First-principles data

## low-density amorphous InGaZnO4 (5.24 g/cm³), O atom (neighbours Ga at 1.87 Å (which has 4 O), Ga at 1.91 Å (5 O), In at 2.14 Å (4 O); 3.65 Å from the defect) at an O vacancy (charge 0; the missing O was bonded to 2 In and 2 Zn; nearest metals In at 2.1 Å, In at 2.1 Å, Zn at 2.5 Å, Zn at 2.6 Å and Ga at 3.7 Å)
LAK with a full core hole on r²SCAN geometries results
remark: such values missed their lab check; a learned potential made the glass; includes a lasting rearrangement of the glass
O K-edge absorption onset shift relative to the same atom without the defect: 0.64 eV
O K-edge XAS centroid shift vs. the same atom in the defect-free structure: 0.52 eV